Simulation summary

1. Co-Ni-Al compound CoNi3Al3 in Imm2: DFT (r2SCAN) magnetic moment 0.2 μ_B/atom
2. palladium nickel fluoride PdNiF6 in R-3, (11-20) slab, 7.4 Å film: hybrid DFT (HSE06) magnetic moment 0.2 μ_B/atom
3. Ni in Fm-3m: DFT (PBEsol) magnetic moment 0.6 μ_B/atom [experimental value: saturation moment per atom = 0.606 μB (fcc, 0 K)]
4. BaCoSi in P4/nmm: GAM magnetic moment 0.1 μ_B/atom
5. ferrous selenate in Pmn2_1: DFT (PBEsol) (remark: not the ground state) magnetic moment 0.7 μ_B/atom
6. Fe-Pd-Ni compound Fe2Pd4Ni5 in C2/m: optPBE-vdW magnetic moment 0.9 μ_B/atom
7. Hf-Ti-Mo-Ni compound HfTiMoNi, (110) thin film, about 9 Å thick, with Fe for the outermost Ni: DFT (PBEsol) magnetic moment 0.2 μ_B/atom
8. Co-Pd-Ni compound Co2Pd3Ni in P3m1, (11-20) slab, 3.9 Å film: DFT (PBEsol) magnetic moment 0.9 μ_B/atom